DFT results

We ran rev-vdW-DF2 with spin-orbit coupling on 2L α-In2Se3 (AbBcA/BaCcB, tetrahedral sides outward) (under a vertical pressure of 2 GPa, sites lettered from the bottom, anions in capitals) (remark: not checked against measurements; a layer's own planes slip at some shifts, so it may keep its form only by symmetry) and found that its ΔV (electrostatic potential averaged over atomic sites, top layer − bottom layer) is 51.2 mV.